formula & case & method & remark & result \\
\hline
hydroxylated w-ZnO(0001) with 5.6 bridging OH nm⁻² & HfCl4 adsorbed on a full inhibitor layer of (dimethylamino)trimethylsilane (bound by SiMe3(NMe2) + H* → SiC3H9* + C2H7N; 2.8 per nm²), less one molecule per cell,, A = 1.44 nm² per cell & transition-state theory on r2SCAN+rVV10 & not checked against measurements; the polar slab has an unscreened field; with estimated vibrations & activation energy for molecular desorption from the Arrhenius equation at 250 °C 3.54 eV; log10 of the pre-exponential for desorption of the adsorbed molecule without reaction, in s⁻¹, at 250 °C 17.9; 150 °C rate constant for desorption as the intact molecule, as log10(k/s⁻¹) -24.2; 250 °C rate constant for desorption as the intact molecule, as log10(k/s⁻¹) -16.2; 350 °C rate constant for desorption as the intact molecule, as log10(k/s⁻¹) -10.7 \\
pristine Ru(0001) & reaction [C4H7O]* + HfCp2Me2 → Me* + [C4H7O]Hf(C5H5)2Me* (HfCp2Me2 = bis(cyclopentadienyl)dimethylhafnium) at a full inhibitor layer of butanal (bound by butanal → C4H7O* + ½ H2; 3.8 per nm²), less one molecule per cell,, surface cell area 1.57 nm², p = 10 Pa & transition-state theory on r2SCAN+rVV10 & not checked against measurements; from a constrained structure, not a true saddle; with estimated vibrations & log10(A / s⁻¹) for the reaction from the adsorbed state at 250 °C 10.6; log10(k/s⁻¹) from the adsorbed state at 250 °C 10.3 \\
amorphous Al$_{2}$O$_{3}$ surface with an OH density of 7.2 nm⁻² & MoO2Cl2 adsorbed on a full inhibitor layer of butylsilane (bound by SiH3(nBu) + H* → SiC4H11* + H2; 2.7 per nm²), less one molecule per cell,, A = 1.11 nm² per cell & rev-vdW-DF2//r2SCAN+rVV10 & not checked against measurements; one patch of a glass that a learned potential made; the slab has a lower form & adsorption energy of the intact molecule, negative when bound -0.57 eV \\
amorphous HfO$_{2}$ surface with an OH density of 6.7 nm⁻² & HfCl4 adsorbed on a full inhibitor layer of dichlorodimethylsilane (bound by SiMe2Cl2 + H* → SiC2H6Cl* + HCl; 3.3 per nm²), less one molecule per cell,, A = 1.19 nm² per cell & transition-state theory on r2SCAN+rVV10 & not checked against measurements; one patch of a glass that a learned potential made; with estimated vibrations & activation energy for molecular desorption from the Arrhenius equation at 250 °C 1.19 eV; log10 of the pre-exponential for desorption of the adsorbed molecule without reaction, in s⁻¹, at 250 °C 17.9; 150 °C rate constant for desorption as the intact molecule, as log10(k/s⁻¹) 3.6; 250 °C rate constant for desorption as the intact molecule, as log10(k/s⁻¹) 6.4; 350 °C rate constant for desorption as the intact molecule, as log10(k/s⁻¹) 8.2 \\
bare TiN(100) & reaction Ru(EtCp)2 → C14H17Ru* + H* (by C-H scission, on the surface's metal atoms; Ru(EtCp)2 = bis(ethylcyclopentadienyl)ruthenium) at a full inhibitor layer of octylphosphonic acid (bound by OctPO3H2 → PC8H18O3* + ½ H2; 5.0 per nm²), 1.78 nm² cell, gas at 10 Pa & transition-state theory on rev-vdW-DF2//r2SCAN+rVV10 & not checked against measurements; from a constrained structure, not a true saddle; its electronic state is in doubt; the final products' energy is unknown; with estimated vibrations & log10(r$_{net}$ / s⁻¹) per site at 150 °C, competing reactions neglected -37.7; log10(r$_{net}$ / s⁻¹) per site at 250 °C, competing reactions neglected -30.7; log10(r$_{net}$ / s⁻¹) per site at 350 °C, competing reactions neglected -25.9 \\
pristine W(110) & reaction [C4H9S]* + MoCl5 → Cl* + [C4H9S]MoCl4 at a full inhibitor layer of butanethiol (bound by BuSH → C4H9S* + ½ H2; 6.1 per nm²), A = 1.48 nm² per cell & r2SCAN+rVV10 & - & net Bader charge of the reacting W atom at the TS 0.34 e; net Bader charge of the reacting S atom at the TS -0.64 e; net Bader charge of the reacting Mo atom at the TS 1.02 e; net Bader charge of the reacting Cl atom at the TS -0.62 e \\
amorphous TiO$_{2}$ (4.1 OH/nm²) after O-H* + RuCpEt(CO)2 → O-Ru(C$_{5}$H$_{5}$)(CO)$_{2}$* + C$_{2}$H$_{6}$ & H2 adsorbed, surface cell area 1.46 nm², p = 10 Pa & transition-state theory on optB88-vdW//r2SCAN+rVV10 & not checked against measurements; one patch of a glass that a learned potential made & log10(equilibrium coverage) of the molecularly adsorbed species at 250 °C, as a fraction of sites and with reactions neglected -7.7 \\
bare C54-TiSi2(001) & reaction C4H10O3P* + H2O → BuPO3H2 + OH* at a full inhibitor layer of butylphosphonic acid (bound by BuPO3H2 → PC4H10O3* + H*; 3.8 per nm²), 1.57 nm² cell & RPBE//r2SCAN+rVV10 & r2SCAN+rVV10 missed its lab check on layers' densities and losses; the slab has a lower form & ΔE$_{rxn}$ (separated reactants → adsorbed products) 0.74 eV; overall reaction energy, separated reactants to separated products 0.97 eV; desorption energy of the gaseous by-product 0.23 eV \\
pristine Cu(111) & reaction [C6H6N]* + Si(NCO)4 → NCO* + [C6H6N]Si(NCO)3 at a full inhibitor layer of aniline (bound by aniline → C6H6N* + ½ H2; 5.4 per nm²), less one molecule per cell,, A = 1.48 nm² per cell & r2SCAN+rVV10 & not checked against measurements; a higher saddle may lie on the way; a lower path may exist; an inhibitor lifts off the surface, over an unknown barrier; an unconfirmed saddle; its electronic state is in doubt; the true top may be higher & transition-state energy referenced to the reactants at infinite separation 0.96 eV; activation barrier from the adsorbed state 1.43 eV \\
β-Si3N4(0001) with 6.0 OH and 6.0 NH per nm², carrying the product of O-H* + Ru(PhEt)(Et-chd) → O-Ru(PhEt)(Et-chd·H)* & reaction Ru(PhEt)(Et-chd·H)* + H2 → Ru(Et-chd·H)(H2)* + PhEt (with further changes of bonds), 1.50 nm² cell, gas at 10 Pa & transition-state theory on ωB97M-V//r2SCAN+rVV10 & not checked against measurements; a lower path may exist; from a constrained structure, not a true saddle; the ligand could probably leave far faster unaided; the slab has a lower form; with estimated vibrations & log10(k/s⁻¹) from the adsorbed state at 250 °C -0.5 \\
a-Si$_{2}$N$_{2}$O with NH$_{2}$, OH and NH surface densities of 1.7, 3.4 and 3.4 nm⁻² & reaction O-H* + Hf(NMe2)4 → O-Hf(NMe2)3* + HNMe2 (Hf(NMe2)4 = tetrakis(dimethylamido)hafnium) at a full inhibitor layer of (dimethylamino)trimethylsilane (bound by SiMe3(NMe2) + H* → SiC3H9* + C2H7N; 2.5 per nm²), A = 1.18 nm² per cell & rev-vdW-DF2//r2SCAN+rVV10 & not checked against measurements; from a constrained structure, not a true saddle; its edge-sharing tetrahedra may be unusually reactive; one patch of a glass that a learned potential made; the slab has a lower form & transition-state energy referenced to the reactants at infinite separation 3.75 eV; activation barrier from the adsorbed state 4.30 eV; increase in TS energy caused by the inhibitor, relative to the uninhibited surface, each at its best site 4.89 eV \\
OH-terminated 4H-SiC(0001) (one OH per surface Si atom) & reaction O-H* + Hf(MeCp)2Me(OMe) → O-Hf(MeCp)2(OMe)* + CH4 (Hf(MeCp)2Me(OMe) = methoxo(methyl)bis(methylcyclopentadienyl)hafnium), surface cell area 0.98 nm², p = 10 Pa & transition-state theory on r2SCAN+rVV10 & this method missed its lab check on sticking probabilities; on the hexagonally stacked one of this polytype's two terraces; the saddle may be that of another motion & log10(r$_{net}$ / s⁻¹) per site at 150 °C, competing reactions neglected -10.2; log10(r$_{net}$ / s⁻¹) per site at 250 °C, competing reactions neglected -9.1; log10(r$_{net}$ / s⁻¹) per site at 350 °C, competing reactions neglected -8.3; log10(r$_{net}$ / s⁻¹) per site at 450 °C, competing reactions neglected -7.8 \\